{"compound": "Sb impurity in Ag at 280 °C", "method": "PBEsol barriers and modes in the five-frequency model", "log10 of the solute's D in cm²/s": -16.20}